DFT results

Formula  Space group  Case  Theory  Formation energy E<sub>f</sub> [eV]
C1 Hf1 O1 Ti1  R3m  neutral vacant Hf site, 28-atom simulation cell, with respect to the elemental phases  DFT (PBEsol)  2.9
CaB6  Pm-3m  neutral B interstitial, 56-atom cell, B-rich  SevenNet-0 (machine-learned potential)  1.6